First-principles data

Task: estimate the HSE06 result for the complex formed by a substitutional calcium impurity at the gallium site and a substitutional hafnium impurity at the gallium site in β-Ga2O3 (C2/m) (in its lowest form at each charge) (remark: the supercell may bias an open shell's anisotropy; it may have changed its form; not checked against measurements).
Answer: change in formation energy at -2% biaxial strain in the (001) plane (charge +1, Fermi level at the valence band top) 636 meV

Task: estimate the r2SCAN result for the polar Pca2₁ phase of ZrO2 with 6.25 cat.% Al and 3.12 cat.% W (stress-free, one quasi-random Zr29Al2WO64 cell, uniform polarization reversal through the tetragonal structure) (remark: not checked against measurements; the tetragonal structure is distorted).
Answer: switching barrier 24.7 meV per formula unit, energy of the reversed state relative to the start, with the dopants left in place 14.2 meV per formula unit and spontaneous polarization (half the charge switched along c) 40.8 μC/cm²

Q: What does r2SCAN ΔSCF on r2SCAN+rVV10 geometries give for a C atom (in C8H19N2Ta; bonded to 2 H, N and C; C-N 1.47 Å, C-C 1.52 Å) of the adsorbed product of the step O-H* + O-Ta(NtBu)(NEt2)2* → (O)2Ta(NtBu)(NEt2)* + HNEt2 (earlier: Ta(NtBu)(NEt2)3 binds at O-H and loses NEt2 as HNEt2) on amorphous Ta2O5 surface with OH at an areal density of 4.7 nm⁻² (coverage 0.79 per nm²) (remark: its lab check passed, but had no case like this; one small patch, and a learned potential made the glass; the surface is metastable, as it has a lower form; the product may have lower forms)?
A: The core-level C 1s binding energy (from the vacuum level of the adsorbate-free surface, calibrated to one measured line) is 290.04 eV.

Task: estimate the TASK result for an O vacancy with added N near the interface of amorphous Al2O3 on amorphous InGa3Zn2O8 (5.2 Å into the amorphous Al2O3 from interface 1) (remark: one site in one model; one charge is only metastable; includes a wider rearrangement of the stack; the same calculation in HSE06 missed its lab check).
Answer: transition level above valence band of amorphous InGa3Zn2O8 (+4/+3) -0.01 eV

Q: What does r2SCAN with semicore states give for a Ga atom (bonded to 4 O at 1.81 to 1.86 Å) (the higher in coupling of 2 such) in amorphous In-Ga oxide (In:Ga = 1:5) (defect-free, quenched sample 3) (remark: such values missed their lab check; a learned potential made the glass)?
A: The quadrupole coupling C_Q of ⁷¹Ga is 17.4 MHz.

Task: estimate the HISS result for a substitutional zinc impurity at the hafnium site in ordered Hf0.5Zr0.5O2 (Pc) (net spin 0 μB at charge 0 and 1 μB at charge -1) (remark: a lower electronic state was found; one charge is never the lowest (negative U); one vibration describes it poorly; such values missed their lab check).
Answer: Huang Rhys factor (charge 0, from the geometry of charge -1) 47, effective phonon energy (charge 0, along the 0/-1 configuration coordinate) 79 meV and effective phonon energy (charge -1, along the 0/-1 configuration coordinate) 35 meV

Q: What does HSE06 at r2SCAN's lattice give for Ti on Al's site next to interstitial H in wurtzite AlN (P63mc) (charge -1, Cs symmetry, local vibrational mode: the highest of 3, mainly a stretch of Ti-H)?
A: The harmonic wavenumber is 1854 cm-1.

Task: estimate the rev-vdW-DF2 result for an adsorbed F atom on the Mo(110) surface (the most weakly bound atom of an adsorbed layer of 10.7 F atoms/nm² (6 per cell), with the others left on the surface, most stable site).
Answer: height of F above the clean surface's top atoms 1.56 Å, distance from F to the nearest Mo 2.11 Å, distance from F to the nearest other F of the layer 2.66 Å and Bader charge of F -0.67 e

Q: What does HSE06 give for interstitial H near the SiO2/Ge(001) interface (2.4 Å into the amorphous SiO2 from interface 2, bonded to 1 O at charge +1, bonded to 1 H at charge -1) (remark: one site in one model; the defect moves or rebonds away from this site; its depth differs with its charge; this method missed its lab check)?
A: The effective correlation energy U (charge 0) is -1.07 eV.

Q: What does r2SCAN+rVV10 give for the etch step SF6(g) → 2 F (each on 1 In) + SF4 (near the surface, with no covalent bond to it) (SF6 breaking its S-F bond) on unpassivated InP(110) surface (1.47 nm² cell) (remark: not checked against measurements; a spin crossing wasn't calculated)?
A: The activation barrier (from the adsorbed state) is 0.96 eV, the transition-state energy (relative to the separated reactants) is 0.65 eV and the overall barrier (largest rise from any state to a later one) is 0.96 eV.

Q: What does r2SCAN give for Hf on In's site next to a vacancy of In in bixbyite In2O3 (Ia-3) (in its lowest form at each charge) (remark: not checked against measurements)?
A: The lowest principal value of the elastic dipole (positive if it expands the crystal) (charge -2, Fermi level at the valence band top) is 1.4 eV, the middle principal value of the elastic dipole (positive if it expands the crystal) (charge -2, Fermi level at the valence band top) is 2.9 eV and the highest principal value of the elastic dipole (positive if it expands the crystal) (charge -2, Fermi level at the valence band top) is 7.7 eV.

Q: What does rev-vdW-DF2 with HSE06 band edges give for W on Ge's site in Ge4SeS3 (P-1) (an ordered alloy, on the 2i site with 3 S neighbours at a mean 2.44 Å, with the pure elements as reservoirs) (remark: not checked against measurements)?
A: The formation energy with Fermi level in mid gap is 2.26 eV and the most stable charge with Fermi level in mid gap is 0.00 e.

Task: estimate the r2SCAN result for a single oxygen vacancy near the interface between (100)-oriented orthorhombic HfO2 and the amorphous SiO2 beneath it (1.8 Å into the orthorhombic HfO2 from interface 1, at a site bonded to 3 Hf, Fermi level at the VBM of orthorhombic HfO2, against O2 molecules) (remark: one site in one model; not checked against measurements).
Answer: formation energy (charge +1) 3.57 eV, formation energy (charge 0) 6.80 eV, formation energy (charge -1) 11.07 eV and formation energy (charge -2) 15.07 eV

Task: estimate the r2SCAN-D4//ωB97X-D3(BJ) result for the gas-phase protolysis Al(CH3CH(CH3)O)(CH3)2 + CH3OH → Al(CH3CH(CH3)O)(CH3O)(CH3) + CH4 (remark: the same calculation in ωB97M-V missed its lab check on activation energies).
Answer: activation enthalpy at 298 K (from separated reactants, singlet path) -33.8 kJ/mol

Task: estimate the HSE06-D3(BJ)//r2SCAN+rVV10 result for the etch step *ZnF + *O + HF(g) + H2O(g) → *ZnF-F + *O-H + H2O(g), where F is shared with Zn and Zn (HF splitting its H-F bond over ZnF and O, with H2O as the proton's relay) on fluorinated wurtzite ZnO(0001), with 5.6 bridging F per nm² (at a site with one O that starts bonded to Zn at 1.94, Zn at 2.01, Zn at 2.04 and Zn at 2.05 Å, 1.08 nm² cell) (remark: not checked against measurements; a barrierless path may exist; a higher saddle may lie on the way; the barrier may be largely the molecule's release from another site; the polar slab has an unscreened field; the saddle covers only a later part of the step).
Answer: activation barrier (from the adsorbed state) 1.08 eV, transition-state energy (relative to the separated reactants) -0.97 eV and overall barrier (largest rise from any state to a later one, desorption included) 1.24 eV

Task: estimate the r2SCAN with HSE06 band edges result for platinum at an interstitial site in tausonite (SrTiO3) (remark: a lower state may be missing; spin-orbit coupling matters here, and is left out; less sure for a partly filled d or f shell; a charge may not be stable; the host's gap is unsure).
Answer: transition level above valence band (+4/+3) 0.57 eV, transition level below conduction band (+4/+3) 2.76 eV, transition level above valence band (+3/+2) 0.64 eV and transition level below conduction band (+3/+2) 2.69 eV